Calculated properties

compound, functional, remark, "work of decohesion to relaxed, pristine free surfaces [J m-2]"
the Σ27 (115)[1-10] symmetric tilt grain boundary in bcc Ta, r2SCAN, not checked against measurements; may depend on the cell's size, 4.29